Calculated properties

Within DFT-LDA, NiCoFe (I4mm) is found to have a DOS at EF of 1.322 states/eV per atom, a Fermi-surface average of vF of 2.399 10⁵ m/s, a spin polarization around the Fermi energy of -69.11 % and a highest spin moment of any atom of 2.472 μB.
lanthanum cobaltite (LaCoO3) (Imma) (ferromagnetic) was studied in GGA-PBE, where its DOS at EF equals 0.799 states/eV per atom, its spin polarization around the Fermi energy equals -72.82 % and its highest spin moment of any atom equals 1.167 μB.
ordered Si0.5Ge0.5 (Fm-3m) (in the SiSn lattice) was studied in r²SCAN, where its DOS at EF equals 0.540 states/eV per atom.
zirconium nitride (ZrN) (P-6m2) was studied in GGA-PBE, where its DOS at EF equals 0.917 states/eV per atom and its Fermi-surface average of vF equals 2.805 10⁵ m/s.
Within r²SCAN, vanadium nitride (VN) (P4/nmm) (4 GPa) is found to have a DOS at EF of 0.742 states/eV per atom and a Fermi-surface average of vF of 4.595 10⁵ m/s.
Re2VAl (F-43m) (uniaxial strain ∥ [001]: +3%, transverse dimensions constant) was studied in GGA-PBE, where its DOS at EF equals 0.940 states/eV per atom and its Fermi-surface average of vF equals 3.700 10⁵ m/s.
Within GGA-PBE, Cd3S2Se (P-3m1) (+1.5% biaxial strain parallel to (10-10), zero out-of-plane strain) is found to have a DOS at EF of 0.078 states/eV per atom.
Bi4Au (P4/nbm) was studied in r²SCAN, where its DOS at EF equals 0.590 states/eV per atom.
A freestanding sheet of TiSSe was studied in GGA-PBE, where its DOS at EF equals 0.277 states/eV per atom.
TaNbN2 (P-6m2) was studied in MS2, where its DOS at EF equals 0.175 states/eV per atom and its Fermi-surface average of vF equals 4.567 10⁵ m/s.
Within GGA-PBE, infinite-layer CoCaO2 (P4/mmm) (uniaxial strain ∥ [100]: +1.6%) is found to have a DOS at EF of 0.776 states/eV per atom, a Fermi-surface average of vF of 2.750 10⁵ m/s, a spin polarization around the Fermi energy of -77.19 %, a highest spin moment of any atom of 1.809 μB, a total energy per atom referenced to zero strain of 1.519 meV per atom and an axial stress under uniaxial loading (tensile positive) of 2.606 GPa.
Co2V (P-3m1) was studied in GGA-PBE, where its DOS at EF equals 1.490 states/eV per atom, its Fermi-surface average of vF equals 2.432 10⁵ m/s, its spin polarization around the Fermi energy equals -32.03 % and its highest spin moment of any atom equals 1.033 μB.
SrAu5 (P6/mmm) was studied in GGA-PBE, where its DOS at EF equals 0.338 states/eV per atom.
Within PW91, NiIrSi (F-43m) is found to have a DOS at EF of 0.722 states/eV per atom and a Fermi-surface average of vF of 3.996 10⁵ m/s.
Ga2TeS (R-3m) was studied in revPBE, where its DOS at EF equals 0.428 states/eV per atom and its Fermi-surface average of vF equals 9.414 10⁵ m/s.
Si2CGe (R3m) (uniaxial strain ∥ [0001]: -1.5%) was studied in GFN1-xTB (tight binding), where its DOS at EF equals 0.104 states/eV per atom, its total energy per atom referenced to zero strain equals 2.567 meV per atom and its axial stress under uniaxial loading (tensile positive) equals -3.385 GPa.
ordered W0.4Mo0.6N (P-6m2) (uniaxial strain ∥ [0001]: +2.4%) was studied in r2SCAN+rVV10 (remark: doubtful), where its DOS at EF equals 0.594 states/eV per atom.
LaAuO2 (P-6m2) was studied in GGA-PBE, where its DOS at EF equals 0.287 states/eV per atom and its Fermi-surface average of vF equals 3.124 10⁵ m/s.
Within GGA-PBEsol, titanium nitride (TiN) (3 GPa) is found to have a DOS at EF of 0.406 states/eV per atom and a Fermi-surface average of vF of 7.375 10⁵ m/s.
Within optB88-vdW, monoclinic niobium ditelluride is found to have a DOS at EF of 0.413 states/eV per atom.
Within WC, FeCo2Ni3 (C2/m) (at 20 GPa) is found to have a DOS at EF of 1.051 states/eV per atom, a spin polarization around the Fermi energy of -64.78 % and a highest spin moment of any atom of 2.521 μB.
Within GGA-PBE, Ag2Pd (Immm) (3 GPa) is found to have a DOS at EF of 0.296 states/eV per atom and a Fermi-surface average of vF of 10.10 10⁵ m/s.
Within GGA-PBEsol, AuSi4 (Ccce) (at 2.5 GPa) is found to have a DOS at EF of 0.403 states/eV per atom.
Within MS2, InCaAs (P-62m) is found to have a DOS at EF of 0.508 states/eV per atom.